Computed values

Task: estimate the r²SCAN-D4//ωB97X-D3(BJ) result for the electron-induced dipolar dissociation of gaseous Pb(OH)3 into Pb(OH)2⁺ and OH⁻ (remark: not checked against measurements).
Answer: reaction threshold energy from thermochemistry at 0 K 8.74 eV

Task: estimate the ωB97M-V//ωB97X-D3(BJ) result for the gas-phase dissociative ionization e⁻ + dmap → (CH3)2NCH2CHCH3⁺ (rearranged) + O + 2 e⁻ (parent molecule: 1-dimethylamino-2-propoxyl radical) (remark: not checked against measurements).
Answer: reaction threshold energy from thermochemistry at 0 K 8.85 eV

Q: What does B2GP-PLYP-D3(BJ)//ωB97X-D3(BJ) give for ion-pair production in the gas phase (e + LaHCl2 → LaHCl⁺ + Cl⁻ + e) (remark: not checked against measurements)?
A: The reaction threshold energy from thermochemistry at 0 K is 7.58 eV.

Q: What does PBE0-D3(BJ)//ωB97X-D3(BJ) give for the gas-phase dissociative electron attachment e⁻ + Ir(hfac)(C2H4) → Ir(C2H4)⁻ + hfac (hfac: hexafluoroacetylacetonato) (remark: not checked against measurements; a ground state's spin is unsure)?
A: The reaction threshold energy from thermochemistry at 0 K is 3.33 eV.

Q: What does PBE0-D3(BJ)//ωB97X-D3(BJ) give for F atom elimination from YF3 upon gas-phase electron capture to leave the YF2⁻ anion (remark: not checked against measurements)?
A: The reaction threshold energy from thermochemistry at 0 K is 5.42 eV.

Task: estimate the CCSD(T)//ωB97X-D3(BJ) result for dissociative electron ionisation of an isolated SiHF2 molecule into SiF2⁺, atomic hydrogen and 2 outgoing electrons (remark: not checked against measurements).
Answer: reaction threshold energy from thermochemistry at 0 K 12.50 eV

Q: What does B2GP-PLYP-D3(BJ)//ωB97X-D3(BJ) give for the gas-phase dissociative ionization e⁻ + RuCl(CO)3 → Ru(CO)3 + Cl⁺ + 2 e⁻ (remark: not checked against measurements)?
A: The reaction threshold energy from thermochemistry at 0 K is 16.12 eV.

Task: estimate the ωB97M-V//ωB97X-D3(BJ) result for dissociative electron ionisation of an isolated GeHF3 molecule into GeF3⁺, atomic hydrogen and 2 outgoing electrons (remark: not checked against measurements).
Answer: reaction threshold energy from thermochemistry at 0 K 13.69 eV

Q: What does B2GP-PLYP-D3(BJ)//ωB97X-D3(BJ) give for the gas-phase dissociative ionization e⁻ + SnMe3(SiH3) → SnMe3⁺ + SiH3 + 2 e⁻ (remark: not checked against measurements)?
A: The reaction threshold energy from thermochemistry at 0 K is 9.17 eV.

Q: What does B2GP-PLYP-D3(BJ)//ωB97X-D3(BJ) give for ion-pair production in the gas phase (e + HCOF → FCO⁺ + H⁻ + e) (remark: not checked against measurements)?
A: The reaction threshold energy from thermochemistry at 0 K is 13.04 eV.

Task: estimate the B2GP-PLYP-D3(BJ)//ωB97X-D3(BJ) result for the gas-phase dissociative electron attachment e⁻ + ZrF(NMe2)2 → Zr(NMe2)2 + F⁻ (remark: not checked against measurements; a ground state's spin is unsure).
Answer: reaction threshold energy from thermochemistry at 0 K 3.63 eV

Task: estimate the B2GP-PLYP-D3(BJ)//ωB97X-D3(BJ) result for dissociative electron attachment to gas-phase BH2(OH) producing BH2⁻ and OH (remark: not checked against measurements; a ground state's spin is unsure).
Answer: reaction threshold energy from thermochemistry at 0 K 6.27 eV

Task: estimate the ωB97M-V//ωB97X-D3(BJ) result for N atom elimination from CF3CN upon gas-phase electron capture to leave the CF3C⁻ anion (parent molecule: trifluoroacetonitrile) (remark: not checked against measurements).
Answer: reaction threshold energy from thermochemistry at 0 K 6.68 eV

Q: What does B2GP-PLYP-D3(BJ)//ωB97X-D3(BJ) give for the gas-phase dissociative electron attachment e⁻ + SiF2(NCO) → SiF2 + NCO⁻ (remark: not checked against measurements)?
A: The reaction threshold energy from thermochemistry at 0 K is -0.47 eV.

Q: What does B2GP-PLYP-D3(BJ)//ωB97X-D3(BJ) give for the gas-phase dissociative electron attachment e⁻ + AlBr3(thf) → AlBr2(thf)⁻ + Br (thf: tetrahydrofuran) (remark: not checked against measurements)?
A: The reaction threshold energy from thermochemistry at 0 K is 3.12 eV.

Q: What does PBE0-D3(BJ)//ωB97X-D3(BJ) give for the gas-phase dissociative ionization e⁻ + Mo(CO)4(CNMe) → Mo(CO)3(CNMe) + CO⁺ + 2 e⁻ (CNMe: methyl isocyanide) (remark: not checked against measurements)?
A: The reaction threshold energy from thermochemistry at 0 K is 15.68 eV.